DFT results

Q: What does DFT-HSE06 give for MgCd3Se3Te (space group P3m1)?
A: The theoretical widest gap near the Fermi level is 1.165 eV and the theoretical gap between filled and empty levels is 1.165 eV.

Task: estimate the WC result for CsCl-type InRh.
Answer: density of states within about 0.4 eV of the Fermi level 0.515 states/eV per atom